Q: What does rev-vdW-DF2 give for Cl atom transfer from adsorbed CH3Cl to the Al-terminated Al3Ti(110) surface, leaving CH3* (remark: not checked against measurements)?
A: The ΔE_rxn (species adsorbed separately) is -1.43 eV.

Task: estimate the r2SCAN+rVV10//rev-vdW-DF2 result for the reaction of a surface-bound acac ligand with one O adatom yielding surface-bound CH3C(O)CHC(CH2)O and OH on the (10-15) face of Ru (acac: acetylacetonate) (remark: not checked against measurements).
Answer: ΔE_rxn (species adsorbed separately) 0.00 eV

Q: What does rev-vdW-DF2//r2SCAN+rVV10 give for the reaction MoCp2H2 → MoH(C5H5)2* + H* (MoCp2H2 = bis(cyclopentadienyl)dihydridomolybdenum) at a full inhibitor layer of (dimethylamino)trimethylsilane (bound by SiMe3(NMe2) → SiC5H14N* + ½ H2; 2.0 per nm²) on clean (110) surface of molybdenum (1.54 nm² of surface per supercell) (remark: not checked against measurements; the inhibitors move aside, over an unknown barrier)?
A: The ΔEr for forming the adsorbed products from the non-interacting reactants is -1.44 eV.

Q: What does rev-vdW-DF2 give for the reaction CH2N* → HCN* + H* on Si/Ti-terminated C54-TiSi2(131) (axes a < b < c) (remark: not checked against measurements; the surface itself rearranges)?
A: The ΔE_rxn (species adsorbed separately) is 0.72 eV.

Q: What does r2SCAN+rVV10 give for the reaction Si-CH3 + H2O → Si-OH + CH4 of one molecule with one Si-CH3 bond in OSG (SiCOH) with two methyl groups per three Si atoms (modeled as Si27C18O45H54) (on average for 3 bonds taken as representative) (remark: this method missed its lab check on reaction energies; the glass is a bond-switching model)?
A: The reaction energy (relative to the gas-phase molecule and pristine glass, by-product in the gas phase, negative if exothermic) is -1.21 eV.

Q: What does rev-vdW-DF2//r2SCAN+rVV10 give for the reaction O-Zr(NMe2)3* + H2O → O-Zr(NMe2)2(OH)* + HNMe2 (co-reactant's ligand exchange; following O-H* + Zr(NMe2)4 → O-Zr(NMe2)3* + HNMe2; the grafted Zr is bonded to one O and one OH of the surface) on OH-terminated α-cristobalite SiO2(101), 4.9 single SiOH/nm² (slab model with a 1.63 nm² lateral cell) (remark: not checked against measurements; other bonds change too; the starting surface has a lower form)?
A: The reaction energy from separated reactants to separated products is -1.33 eV and the energy of reaction from isolated reactants to adsorbed products, before any product desorbs is -1.37 eV.

Task: estimate the r2SCAN+rVV10//rev-vdW-DF2 result for the reaction SiHF3* → SiF3* + H* on Rh(111) (remark: not checked against measurements; the slab's lower magnetic state isn't used).
Answer: ΔE_rxn (species adsorbed separately) -1.57 eV

Task: estimate the r2SCAN+rVV10 result for the reaction MoF6 → MoF5* + F* (opening one of the surface's Si-N bonds) on NH2/OH/NH-terminated amorphous Si2N2O (1.7, 3.4 and 3.4 groups/nm², respectively) (1.18 nm² of surface per supercell) (remark: not checked against measurements; its edge-sharing tetrahedra may be unusually reactive; one patch of a glass that a learned potential made; the slab has a lower form).
Answer: ΔEr for forming the adsorbed products from the non-interacting reactants -1.58 eV